a Ga dangling bond with two Sb and one O back-bond near the Al2O3/Ga-terminated GaSb(001) interface (0.2 Å into the GaSb from interface 1, the upper cation-terminated (001) face of GaSb against Al2O3, total charge 0, reaction: Ga• + HF → Ga-F + H) was studied in HSE06 hybrid DFT (remark: one path at one site in one model; the released atom ends up bonded, not free; an end point may not be fully relaxed; the path dips below its start; the reactants have a lower arrangement; the products have a lower arrangement; not checked against measurements), where its reaction energy (final less initial state) equals -0.19 eV.
The fluorine–hafnium complex (F_i–Hf_Si) in α-quartz SiO2 (net spin 1 μB at charge 0 and 0 μB at charge -1, in a metastable form at charge -1) was studied in r2SCAN meta-GGA (remark: such values missed their lab check), where its effective phonon energy (charge 0, along the 0/-1 configuration coordinate) equals 27 meV, its relaxation energy (charge -1, from the geometry of charge 0) equals 1.80 eV, its Huang Rhys factor (charge -1, from the geometry of charge 0) equals 54, its effective phonon energy (charge -1, along the 0/-1 configuration coordinate) equals 28 meV and its emission width at 0 K (electron capture at charge 0) equals 0.72 eV.
Within r2SCAN with HSE06 band edges, Mn on Si's site in Si2CN4 (space group Aea2) (remark: such peaks were too low in GaN; this method missed its lab check on levels) is found to have an emission peak if radiative (hole capture at charge -2) of 2.58 eV.
Within r2SCAN meta-GGA, F on O's site next to Li on Ga's site in β-Ga2O3 (space group C2/m) (charge -1, on the O site with 3 Ga at 1.84 to 1.94 Å and the Ga site with 4 O at 1.84 to 1.87 Å) is found to have a Bader charge of O (one atom 3.5 Å from the defect's centre) of -1.31 e, a Bader charge of O (mean over 2 atoms 3.6 Å from the defect's centre) of -1.31 e, a Bader charge of Ga (mean over 2 atoms 3.7 Å from the defect's centre) of 1.98 e and a Bader charge of Ga (one atom 4.0 Å from the defect's centre) of 1.99 e.
The reaction O-H* + O-TaCl4* → (O)2TaCl3* + HCl (later ligand exchange; following O-H* + TaCl5 → O-TaCl4* + HCl; the grafted Ta is bonded to one O of the surface; one surface proton has also moved) on amorphous Ta2O5 with 4.7 OH per nm² (1.27 nm² cell) was studied in transition-state theory on RPBE//r2SCAN+rVV10 (remark: r2SCAN+rVV10 missed its lab check on barriers; may be largely strain; one patch of a glass that a learned potential made), where its log10 of the rate constant of crossing the barrier in s⁻¹ (100 °C) equals 3.2, its log10 of the rate constant of crossing the barrier in s⁻¹ (200 °C) equals 5.1, its log10 of the rate constant of crossing the barrier in s⁻¹ (300 °C) equals 6.4 and its log10 of the rate constant of crossing the barrier in s⁻¹ (400 °C) equals 7.2.
Within r2SCAN-D4/SMD//B3LYP-D4 with no outer waters, the reaction [Ce(C2H4O2)(OH)(H2O)7]³⁺ + C2H3O2⁻ ⇌ [Ce(C2H3O2)2(H2O)6]²⁺ + 2 H2O in aqueous solution (ligand, in any protonation state: acetate) (remark: the same calculation in ωB97M-V/SMD missed its lab check; the method's mean absolute error on like measurements is 10.1 log units) is found to have a log10 of the binding constant at 25 °C of 16.6.
An In atom (bonded to 5 O; 3.46 Å from the defect) at interstitial H (charge +1; as a hydroxyl; nearest metals Ga at 2.4 Å, In at 2.6 Å, Ga at 2.9 Å, In at 2.9 Å and In at 3.1 Å) in amorphous InGaO_x (In/Ga = 2/1) was studied in r2SCAN meta-GGA (remark: not checked against measurements; a learned potential made the glass; without the cell's charged background, about 0.2 eV higher per unit of positive charge; with the core hole its sign may differ), where its initial-state In 1s binding-energy shift (relative to its element's mean in the defect-free film) equals 0.28 eV and its initial-state In 1s binding-energy shift (relative to the same atom without the defect) equals 0.12 eV.
a freestanding ZrO2 membrane with (010) faces and 6 cation layers, derived from the monoclinic P21/c polymorph (with 1 × (3 O replaced by 2 N) on each face per 27 Å² cell) was studied in r2SCAN+rVV10 (remark: not checked against measurements), where its surface energy (mean of both faces, relative to the crystal and free NH3 and H2O at 0 K) equals 5.2 J/m², its energy relative to the bulk monoclinic (P21/c) phase and free NH3 and H2O at 0 K equals 1436.9 meV per cation, its energy change from the bare film (per 3 O replaced by 2 N, taking up NH3 and giving off H2O, negative if favorable) equals 5.942 eV and its change in ionisation energy from the bare film (from the bulk band edge, mean of both faces) equals -1.95 eV.
Within PBEsol on HSE06 geometries, the fluorine–fluorine complex (F_O–F_O) in ferroelectric orthorhombic HfO2 (charge -1, spin 1/2, on the O site with 3 Hf at a mean 2.10 Å and the O site with 4 Hf at a mean 2.18 Å, about C1 symmetry, nucleus: F with 3 Hf at 2.12 to 2.30 Å, 1 F at 2.24 Å and 2 O at 2.32 to 2.43 Å, part of the defect, 3.28 Å from the atom with the most spin) (remark: this charge is never the stable one; the electron may be partly the host's own) is found to have a net spin on the atom (in its Voronoi cell) of 0.017 electrons.
Within GGA-PBEsol, lattice diffusion of P in Rh (remark: the same calculation in r2SCAN missed its lab check) is found to have an activation energy including any defect formation of 2.52 eV.
Al3Hf (space group No. 139) (D022 structure) was studied in PBEsol + non-self-consistent spin-orbit coupling on rescaled r2SCAN geometries (remark: not checked against measurements), where its bulk ballistic conductance per area at 300 K (along [11-1]) equals 0.480 ×10¹⁵ S/m².
Within r2SCAN+rVV10, the reaction TiCl4 → TiCl3* + Cl* (dissociative adsorption) on bare Ge(100), with buckled dimers (p(2×2)) (1.28 nm² cell) is found to have a zero-point correction to the adsorption energy before reaction of 0.02 eV and a zero-point correction to the reaction energy (from the separated reactants to the product) of 0.02 eV.
In(OH)2(H2O)–NH2 + H3O⁺(aq) (In–N acid hydrolysis, InN cluster model) (3 further explicit waters, etchant at 1 mol/L, hydrolysis) was studied in ωB97M-V/SMD//B3LYP-D4 (remark: this method missed its lab check; includes the metal's uptake of water; the metal may hold too few waters), where its Gibbs energy of the reactant complex relative to the separated reactants (25 °C) equals -48.2 kJ/mol.
Within TASK on r2SCAN+rVV10 geometries, the short-circuited TiN(111)/Pca2_1-Hf0.5Zr0.5O2(001)/TiN(111) heterostructure with each electrode terminated by its Ti plane (8 cation planes thick, ordered alloy, rock-salt TiN strained to fit the film, abrupt single-domain model, polarization counted from cubic fluorite, with Ta in place of all the outermost cations and 1/2 O added for each outermost cation at its top interface, polarized away from the top interface) (remark: the same calculation in HSE06 missed its lab check; the film became distorted at an interface) is found to have an electron barrier (interface that the polarization points away from) of 1.57 eV, an electron barrier (interface that the polarization points toward) of 0.50 eV, a hole barrier (interface that the polarization points away from) of 3.73 eV and a hole barrier (interface that the polarization points toward) of 4.80 eV.
Within r2SCAN meta-GGA, one additional La atom in normal-density a-SiO2 (bond-switching model) (charge +1, Fermi level at mid-gap, mean over cells' lowest sites) (remark: not checked against measurements; the glass is a bond-switching model) is found to have a solution energy (against bulk La) of -1.46 eV and a solution energy (against a free La atom) of -5.39 eV.
The vacancy–hafnium complex (V_Y–Hf_Y) in cubic Y2O3 (space group No. 206) (charge -1, spin 1/2, on the Y site with 6 O at a mean 2.28 Å and the Y site with 6 O at a mean 2.28 Å, about C1 symmetry, nucleus: O with 3 Y at 2.14 to 2.21 Å, 3.18 Å from the atom with the most spin) was studied in r2SCAN on HSE06 geometries (remark: this charge is never the stable one), where its quadrupole coupling eQVzz/h of ¹⁷O equals -1.88 MHz and its net spin on the atom (in its Voronoi cell) equals 0.043 electrons.
Within DD-PBE0, one Cl atom replacing one O atom in amorphous In-Ga-Zn oxide (In:Ga:Zn atomic ratio 3:1:1) (remark: a learned potential made the glass; not checked against measurements; a lower hop is often missed; one hop doesn't show how mobile it is) is found to have a standard deviation over sites of the lowest single-hop barrier (charge +1, Cl moves to another place) of 0.88 eV.
Within PBEsol on r2SCAN geometries, bismuth at the molybdenum position in MoSi2 (space group No. 139) (remark: not checked against measurements; may not be converged with the cell's size) is found to have a solution energy (against bulk Bi and bulk Mo) of 7.77 eV.
Within RPBE//rev-vdW-DF2, atomic hydrogen adsorbed on the Si-terminated (10-12) surface of NbSi2 with 9.1 preadsorbed chlorine atoms per nm² (1.53 nm² cell) (remark: the same calculation in rev-vdW-DF2 missed its lab check on clean surfaces; the surface itself rearranges; the layer rearranges into a lower form than its reference; the layer has a lower arrangement that the search missed; the search may have missed a lower arrangement of the layer; may include a further rebuilding of the surface) is found to have a formation energy (against H2(g)) of -0.08 eV and a change in adsorption energy from the clean surface (positive if weaker) of 0.23 eV.
SiH3CH3* on Ni/Si-terminated NiSi(111) precovered with 5.2 CH3/nm² (1.16 nm² cell) was studied in rev-vdW-DF2, where its net Bader charge on the adsorbate equals -0.01 e, its work function change on adsorption equals -0.06 eV and its highest harmonic wavenumber of the adsorbate equals 3028 cm-1.
adsorbed Si2H6 on the silicon-terminated (111) surface of NiSi2 already bearing 7.8 CO per square nanometer (1.15 nm² cell) was studied in RPBE//rev-vdW-DF2 (remark: the same calculation in rev-vdW-DF2 missed its lab check on clean surfaces; the surface itself rearranges; the layer rearranges into a lower form than its reference; the layer has a lower arrangement that the search missed; the layer is metastable), where its adsorption energy (negative if bound) equals 0.40 eV and its change in adsorption energy from the clean surface (positive if weaker) equals 0.20 eV.
GaN(0001) with three Cl for every four top Ga atoms and adsorbed CF2 (coverage 0.95 per nm², intact) was studied in HSE06-D3//r2SCAN+rVV10 (remark: not checked against measurements; the slab has an unscreened polarization field; a bond of the surface opens), where its adsorption energy (negative if bound) equals -0.79 eV.
A Ga atom (bonded to 4 O; 2.81 Å from the defect) at an O vacancy (charge +2; the missing O was bonded to 2 Ga and 1 Zn; nearest metals Zn at 2.4 Å, Ga at 2.5 Å, Ga at 2.8 Å, Ga at 2.9 Å and Zn at 3.3 Å) in amorphous GaZnO_x (Ga/Zn = 2/1) was studied in LAK on r2SCAN geometries (remark: such values missed their lab check; a learned potential made the glass), where its quadrupole coupling C_Q of ⁷¹Ga equals 17.8 MHz.
A kink in the A-type step on the (111) surface of Pt (space group No. 225) (unreconstructed, from the vicinal (15 13 23) surface with kinks 12.5 Å apart and terraces 9.1 Å wide) was studied in GGA-PBEsol, where its lowering of the kink energy by relaxation equals 126 meV.
Within r2SCAN+rVV10, an O dangling bond on a single Al with the O exchanged for F, near the interface of amorphous Al2O3 deposited on monolayer WSe2 (1.2 Å into the amorphous Al2O3 from interface 2) (remark: one site in one model; the defect moves or rebonds away from this site; includes a wider rearrangement of the stack; not checked against measurements) is found to have a passivation reaction energy (negative if exothermic) exchanging atoms with F2 molecules and O2 molecules (Fermi level at mid-gap of monolayer WSe2) of -1.24 eV.
Within r2SCAN meta-GGA, a Ga atom (neighbours O at 1.83, 1.86 and 1.89 Å; H at 1.62 Å; nearest metal Ga at 2.81 Å; 1.62 Å from the defect) at an O vacancy with one H 3.4 Å away (charge -1; as H on metal; the missing O was bonded to 2 In, 1 Ga and 1 Zn; the metals nearest to the vacant site are In at 1.5 Å, In at 1.8 Å, In at 2.6 Å, In at 2.8 Å and Ga at 3.4 Å) in non-crystalline In–Ga–Zn oxide with [In]:[Ga]:[Zn] = 2:3:1 (remark: such values missed their lab check; a learned potential made the glass; metals trap two of the electrons, and in HSE06 such forms are almost never as stable as charge +1) is found to have a quadrupole coupling C_Q of ⁷¹Ga of 15.2 MHz and a field-gradient asymmetry η of 0.76.
Within DD-PBE0 on HSE06 geometries, the vacancy–sulfur complex (V_N–S_N) in AlN (charge -1, spin 1/2, about C1 symmetry, nucleus: S with 4 Al at 2.21 to 2.33 Å, part of the defect, 3.46 Å from the atom with the most spin) (remark: the sign means little, as η is near 1) is found to have a quadrupole coupling eQVzz/h of ³³S of -3.14 MHz.
Within rev-vdW-DF2, the band of the symmetric C-H stretch of CH3 bonded to Si (2 modes per cell) at the reacting site before the step O-H* + O-SiMe2(NMe2)* → (O)2SiMe2* + HNMe2 (earlier: SiMe2(NMe2)2 binds at O-H and loses NMe2 as HNMe2) on hydroxyl-covered (0001) face of alpha-Al2O3 with 15.3 bridged OH groups/nm² (1.4 nm² cell) (remark: not checked against measurements) is found to have an infrared intensity (per cell, field normal to the surface) of 4.5 km/mol.
Within PBEsol ΔSCF on r2SCAN+rVV10 geometries, a surface C atom (bonded to 3 C, and to Zn of the adsorbate; level with the adsorbate-free surface's top heavy atom) beside the adsorbed product of the step C-H* + ZnEt2 → C-ZnEt* + C2H6 on H-terminated diamond(111) surface, one H atom per outermost C atom (coverage 1.14 per nm²) (remark: its lab check passed, but had no case like this; the product may have lower forms) is found to have a core-level C 1s binding energy (from the vacuum level of the adsorbate-free surface, calibrated to one measured line) of 287.58 eV and a core-level C 1s binding-energy shift (relative to the substrate's own line) of -0.80 eV.
Chromium at the lead position in Pb2ZrTiO6 (space group No. 160) (on the 3a site with 9 O neighbours at a mean 2.77 Å) was studied in HSE06 hybrid DFT (remark: a lower state may be missing; less sure for a partly filled d or f shell; a charge may not be stable; the carriers may be the host's own; the host's gap is unsure; this method missed its lab check), where its transition level above valence band (-1/-2) equals 3.80 eV and its transition level below conduction band (-1/-2) equals 0.12 eV.
the conversion of one adsorbed N2H4 to 2 adsorbed NH2 species on the molybdenum (110) surface precovered by N(CH3)2 at an areal density of 2.7 per nm² (1.12 nm² cell) was studied in harmonic transition-state theory on rev-vdW-DF2 (remark: this method missed its lab check on clean surfaces' barriers), where its log10 of the forward rate constant in s⁻¹ (200 °C) equals 12.0, its log10 of the forward rate constant in s⁻¹ (300 °C) equals 12.3, its log10 of the forward rate constant in s⁻¹ (400 °C) equals 12.5 and its log10 of the backward rate constant in s⁻¹ (300 °C, per site at unit coverages) equals -14.4.
A Ga atom (bonded to 4 O; 3.92 Å from the defect) at an O vacancy holding one H (charge -1; as H on metal; the missing O was bonded to 2 In and 1 Zn; nearest metals In at 1.8 Å, In at 1.9 Å, Zn at 2.2 Å, Ga at 3.3 Å and Zn at 3.5 Å) in a-InGaZnO4 (cooling rate 3 K/ps) was studied in HSE06 on r2SCAN geometries (remark: such values missed their lab check; a learned potential made the glass; it may ionize in a larger cell; metals trap two of the electrons, and in HSE06 such forms are almost never as stable as charge +1), where its quadrupole coupling C_Q of ⁷¹Ga equals 12.7 MHz.